Task: estimate the a collision-limit estimate on ωB97M(2)//PBE0-D3(BJ) result for the gas-phase reaction [AlMe2(NH2)]2 → 2 AlMe2(NH2) (remark: not checked against measurements).
Answer: log10 of an upper bound on the high-pressure rate constant in s⁻¹ at 200 °C -5.4, log10 of an upper bound on the high-pressure rate constant in s⁻¹ at 300 °C -1.0 and log10 of an upper bound on the high-pressure rate constant in s⁻¹ at 400 °C 2.1

Task: estimate the DFT (r2SCAN) result for hexagonal NNi₃.
Answer: cell length a 4.572 angstrom and unit cell dimension c 4.245 angstrom
When it is measured, a = 4.622, c = 4.306 Å.

Q: What does PBE0-D3(BJ)//ωB97X-D3(BJ) give for the gas-phase dissociative ionization e⁻ + SiH(OMe)3 → SiH(OMe)2⁺ + OCH3 + 2 e⁻ (remark: not checked against measurements)?
A: The reaction threshold energy from thermochemistry at 0 K is 11.35 eV.

Task: estimate the r2SCAN on r2SCAN+rVV10 geometries result for P-substituted 2H-MoSe₂ (P63/mmc, 2.08% of Se replaced, N_P = 6.7×10²⁰ cm⁻³) (layered bulk crystal, periodic neutral dopants, pristine r2SCAN+rVV10 cell, no SOC) (remark: not checked against measurements).
Answer: valence band maximum minus Fermi energy for the pristine crystal with an equal number of holes in the rigid-band picture 0.287 eV and rigid-band density of states at the Fermi level of the undoped host at the same hole concentration 3.8e+21 per eV per cm³

Q: What does rev-vdW-DF2 give for subsurface interstitial O under the Si-terminated NbSi2(10-12) surface (the most weakly bound atom of an adsorbed layer of 4.9 O atoms/nm² (5 per cell), with the others left on the surface, most stable site 2.15 to 4.3 Å deep)?
A: The largest O-induced displacement of a host atom (all O atoms in the cell combined) is 0.96 angstrom and the energy needed to deform the host lattice to accommodate all O atoms in the cell is 2.74 eV.

Task: estimate the rev-vdW-DF2//r2SCAN+rVV10 result for SiH2(NMe2)2 adsorbed on fluorinated monoclinic HfO2(-111), with 18.3 F per nm² (molecular adsorption, coverage 0.76 nm⁻²) (remark: not checked against measurements; the surface is metastable, as it has a lower form; a bond of the surface opens).
Answer: E_slab+ads − E_slab − E_ads,free -1.22 eV

Task: estimate the optB88-vdW//r2SCAN+rVV10 result for the reaction Mo(NMe2)4 → Mo(NMe2)3* + NMe2* (Mo(NMe2)4 = tetrakis(dimethylamido)molybdenum) at a full inhibitor layer of acetic acid (bound by AcOH → C2H3O* + O* + ½ H2; 3.9 per nm²) on bare Mo(110) (1.54 nm² cell) (remark: not checked against measurements; the inhibitors move aside, over an unknown barrier; the top may be a constrained point on the way into the layer).
Answer: ΔETS (vs. separated reactants) 0.34 eV and increase in TS energy caused by the inhibitor, relative to the uninhibited surface, each at its best site 4.17 eV

Q: What does TASK on r2SCAN geometries give for 4H-SiC (P63mc) doped with antimony to 3.0×10²¹ cm⁻³ (6.25% of the carbon sites) (ordered array of neutral impurities on hexagonal (h) sites, 4 nearest-neighbor Si, pure host's r2SCAN lattice, local symmetry 3m, spin-orbit coupling neglected) (remark: not checked against measurements; another form is close in energy, and other methods may prefer it; one dopant per cell can't show mixed charge states)?
A: The number of free carriers per dopant atom in the host bands is 0.00.

Q: What does ωB97X-D3(BJ) give for the transition state of the gas-phase reaction HfCpCl3 + Si(OH)3(Si(OH)3) → Hf(Si(OH)3)CpCl2 + SiCl(OH)3 (singlet path; second reactant: a molecular model of an oxygen vacancy, which is an Si-Si bond; surface modeled: silica) (remark: another of the model's groups binds in the highest saddle, which may lie too low)?
A: The d(Hf–Cl) of the breaking bond is 4.08 angstrom, the Hf-Cl Mayer bond order (breaking bond) is 0.06, the silicon–silicon separation in the breaking bond is 2.37 angstrom, the breaking-bond Si-Si bond order (Mayer) is 0.88, the Hf···Si separation in the nascent bond is 3.13 angstrom and the forming-bond Hf-Si Mayer BO is 0.04.

Task: estimate the DFT (PBEsol) result for rutile TiO₂ codoped with 1 In_Ti and 1 Sb_Ti per 8 f.u. (most stable configuration found, fully relaxed cell, monoclinic Cm, parent rutile axes with a ≤ b, monodomain, constant strain, T = 0 K) (remark: the same calculation in r2SCAN+rVV10 missed its lab check; the cell is polar, so this may be a frozen ferroelectric's response; undoped rutile TiO2 comes out much too soft).
Answer: lowest principal value of the static dielectric constant κ 43.0, second-largest principal static dielectric constant 111 and largest principal component of the total (electronic + ionic) static dielectric tensor 155

Q: What does hybrid DFT (HSE06) give for near-interface oxygen vacancy in a-HfO₂/a-InGa₃Zn₂O₈ (0.7 Å into the a-InGa₃Zn₂O₈ from interface 1) (remark: one site in one model; one charge is only metastable; the glass itself may hold the carrier; a nearby site is lower; a lower state of another sort isn't counted; includes a wider rearrangement of the stack; a lower structure may be missing; this method missed its lab check)?
A: The (+2/+1) charge transition level above the a-InGa₃Zn₂O₈ VBM is 3.78 eV.

Task: estimate the r2SCAN-D4//ωB97X-D3(BJ) result for the gas-phase dissociative ionization e⁻ + Sb(SiMe3)2 → Sb(SiMe3) + SiMe3⁺ + 2 e⁻ (remark: not checked against measurements).
Answer: reaction threshold energy from thermochemistry at 0 K 8.67 eV

Q: What does r2SCAN with HSE06 band edges give for vanadium (V, which isn't a vacancy) on Al's site in alpha-Al2O3 (space group R-3c) (with the pure elements as reservoirs) (remark: not checked against measurements)?
A: The energy of defect formation with the Fermi level at the gap centre is 2.15 eV and the lowest-formation-energy charge state at midgap is 0.00 e.

Task: estimate the PBE0-D3(BJ)//ωB97X-D3(BJ) result for the dissociative attachment of a free electron to AsO(OH) (gas phase, products As(OH)⁻ and O) (remark: not checked against measurements).
Answer: reaction threshold energy from thermochemistry at 0 K 4.64 eV

Task: estimate the DD-RSH-CAM result for carbon in an interstitial position in h-BN (remark: a lower state may be missing; this method missed its lab check).
Answer: ε(1+/2+) − Ev 2.18 eV, Ec − ε(1+/2+) 4.55 eV, ε(0/1+) − Ev 2.45 eV, Ec − ε(0/1+) 4.28 eV, ε(1-/0) − Ev 2.90 eV and Ec − ε(1-/0) 3.83 eV

Task: estimate the hybrid DFT (HSE06) result for interstitial H near the interface of SiO2 on Si0.75Ge0.25(001) strained to Si (8.3 Å into the Si0.75Ge0.25 from interface 1, bonded to 1 Ge + 1 Si at charge +1, bonded to 1 Si at charge -1) (remark: one site in one model).
Answer: net spin polarization N↑ − N↓ in charge state 0 1 Bohr magnetons, length of the shortest bond formed by the H atom, with Si, charge state 0 1.589 angstrom, partial charge of the hydrogen atom from intrinsic atomic orbitals, charge state 0 -0.10 e and highest Hirshfeld atomic spin density, on Ge, q = 0 0.19 Bohr magnetons

Task: estimate the transition-state theory on rev-vdW-DF2//r2SCAN+rVV10 (no better than guessing on published processes) result for the initial uptake of MoCl5 after the inhibitor acetylacetone (enol) (100 Pa; a full layer wherever it stays) on bare Mo(110) surface versus a methylated amorphous SiO₂ surface used to model SiOCH, with 2.8 Si-CH₃ and 1.4 OH per nm² (under 10 Pa of precursor) (remark: this method missed its lab check on sticking probabilities; first steps on ideal surfaces, not a film's selectivity; one patch of a glass that a learned potential made; the limits are for a further step that takes 1 s or no time; the slab may have a lower form; this approach missed its lab check on selectivity; uptake on Mo(110) is rough).
Answer: log10 uptake-rate ratio, Mo(110) over SiOCH, at 250 °C (lower bound) -3.8, log10 uptake-rate ratio, Mo(110) over SiOCH, at 400 °C (lower bound) -5.9, log10 uptake-rate ratio, Mo(110) over SiOCH, at 550 °C (lower bound) -7.2, upper limit of log10 of the uptake rate on Mo(110) over that on SiOCH at 250 °C 4.2, upper limit of log10 of the uptake rate on Mo(110) over that on SiOCH at 400 °C 0.6 and upper limit of log10 of the uptake rate on Mo(110) over that on SiOCH at 550 °C 0.5

Task: estimate the DFT (r2SCAN) result for an O atom (bonded to 2 In and 2 Ga; 3.91 Å from the defect) at interstitial H (charge -1; as H on metal; nearest metals Ga at 1.6 Å, Ga at 2.0 Å, Ga at 2.4 Å, In at 3.1 Å and Ga at 3.2 Å) in amorphous In-Ga mixed oxide with a molar In-to-Ga ratio of 1:5 (remark: such values missed their lab check; a learned potential made the glass; usually not the lowest form at this charge; the sign means little, as η is near 1).
Answer: ¹⁷O quadrupole coupling C_Q (eQV_zz/h) 2.96 MHz and asymmetry parameter η of the electric field gradient tensor 0.90

Task: estimate the rev-vdW-DF2//r2SCAN+rVV10 result for the reaction Ru(tmm)(CO)3 → Ru(tmm)(CO)3* (between the inhibitors; Ru(tmm)(CO)3 = tricarbonyl(trimethylenemethane)ruthenium) at a full inhibitor layer of isopropanol (bound by iPrOH → C3H7O* + ½ H2; 3.8 per nm²) on clean Ru(0001) (lateral cell area: 1.57 nm²) (remark: not checked against measurements; the top may be a constrained point on the way into the layer).
Answer: ΔETS (vs. separated reactants) 1.08 eV and activation energy Ea referenced to the adsorbed state 1.44 eV

Task: estimate the optB88-vdW//rev-vdW-DF2 result for the reaction Ir(MeCp)(cod)* + O* → Ir(cyclo[C(CH2)CHCHCHCH])(cod)* + OH* on Ir(211) (cod: 1,5-cyclooctadiene) (remark: the same calculation in rev-vdW-DF2 missed its lab check).
Answer: reaction barrier referenced to the separately adsorbed reactants 1.56 eV

Task: estimate the RPBE + transition-state theory with r2SCAN vibrations result for the Cu adatom on Al-terminated C2/m CuAl(110) (ideal cut, lowest-energy termination, cell with β = 125°) (remark: the same calculation in r2SCAN missed its lab check on pure metals' adatoms; its lowest form is Cu on Al's site plus Al adatom; this ideal face wouldn't be stable in equilibrium).
Answer: log10 D_defect (cm²/s) at 300 °C, ∥ [1-10] -6.7, decimal logarithm of the thickness-weighted surface mass diffusivity δD in cm³/s at 100 °C, [1-10] direction, in the stoichiometric crystal -20.7, decimal logarithm of the thickness-weighted surface mass diffusivity δD in cm³/s at 300 °C, [1-10] direction, in the stoichiometric crystal -16.8 and decimal logarithm of the thickness-weighted surface mass diffusivity δD in cm³/s at 400 °C, [1-10] direction, in the stoichiometric crystal -15.7

Task: estimate the ωB97M-V//ωB97X-D3(BJ) result for gaseous La(OMe) (name: methoxolanthanum) (remark: not a one-electron transition, so may not be a spectrum's first strong band).
Answer: La(6s) character of the hole left by vertical ionisation 88 %, La(5d) character of the hole left by vertical ionisation 9 % and rms radius of the orbital vacated by ionization without geometry relaxation 2.5 angstrom

Task: estimate the ωB97M-V//ωB97X-D3(BJ) result for gaseous YH (name: yttrium monohydride).
Answer: spin multiplicity of the ground state 1

Task: estimate the DFT (PBEsol) result for an ordered alloy with In on 1 of 6 Ga sites in GaN (space group P63mc) (wurtzite structure, neutral Ga5InN6 cell of symmetry P31m, in shear on (10-10) along [-12-10], other stresses relaxed).
Answer: true shear stress at a shear strain of 21% 15.5 GPa, true shear stress at a shear strain of 24.5% 16.4 GPa, true shear stress at a shear strain of 28% 16.5 GPa, true shear stress at a shear strain of 29.8% 16.3 GPa and true shear stress at a shear strain of 31.5% 15.9 GPa

Q: What does ωB97M-V/C-PCM//B3LYP-D4 give for H₃PO₄ + S(GeH₃)(GeH₂OH) → P(O)(OH)₂(OGeH₂OH) + SH(GeH₃) (in water) (1 M in pure H2O, no dissociation, no explicit solvent waters) (remark: checked against only a few measurements)?
A: The ΔG of reaction (25 °C) is 3.2 kJ mol⁻¹.

Q: What does r2SCAN+rVV10//rev-vdW-DF2 give for TaNI₄* decomposition to TaI₄* + N* on the N termination of ε-TaN(10-11) (remark: this method puts whole depositions too far uphill)?
A: The energy of reaction with all species adsorbed separately is 0.73 eV.

Q: What does hybrid DFT (HSE06) give for nitrogen at the oxygen position in MgO (space group Fm-3m) (charge +2, spin 1/2, about C2v symmetry, nucleus: O with 1 N at 1.46 Å and 4 Mg at 1.98 to 2.29 Å, 1.46 Å from the atom with the most spin) (remark: this charge is never the stable one)?
A: The ¹⁷O principal hyperfine coupling constant (smallest in magnitude) is 8.93 MHz, the intermediate-magnitude principal value of the ¹⁷O hyperfine tensor is 12.6 MHz, the ¹⁷O principal hyperfine coupling constant (largest in magnitude) is -61.8 MHz and the core correction A1c to the ¹⁷O Fermi-contact hyperfine coupling is 17.4 MHz.

Task: estimate the r2SCAN+rVV10 result for lone tin atom on a free-standing one-layer 1H-MoS₂ membrane with one missing S atom in the top face (adsorption geometry, approach from the underside).
Answer: QB(Sn) 1.08 e, Hirshfeld magnetic moment of Sn 0.00 Bohr magnetons, total magnetization 2 Bohr magnetons, distance of closest approach between Sn and S atoms 2.57 angstrom and distance of closest approach between Sn and Mo atoms 3.20 angstrom

Q: What does DFT (r2SCAN) give for Ge DB with Ge_2O backbonding near the HfO₂/Ge(001) interface (0.4 Å into the Ge from interface 2, the lower (001) face of Ge against HfO2, total charge +1, reaction: Ge-H + H in a bond of the channel → bare Ge + H2) (remark: one path at one site in one model; an end point may not be fully relaxed; may include a change elsewhere in the stack; more than one step, with one saddle converged; not checked against measurements)?
A: The relative energy of the transition state (zero: isolated neutral dangling bond + gaseous H₂ + hole at the top of the Ge valence band) is 0.98 eV.

Task: estimate the ωB97X-D3(BJ) result for gaseous Sc(MeCp)2(SiH3).
Answer: μ 3.85 D

Q: What does optB86b-vdW on r2SCAN geometries give for Mo migration by the vacancy mechanism in ZrN (space group Fm-3m) (on Zr's site, paired with a vacancy of Zr) (remark: not checked against measurements)?
A: The vacancy–solute binding energy, positive for attraction is 0.17 eV.

Task: estimate the DD-RSH-CAM result for palladium at the silicon position in β-N₄Si₃.
Answer: d_min(Pd–N), q = -4 2.04 angstrom and Pd dopant offset from the lattice site at q = -4 0.74 angstrom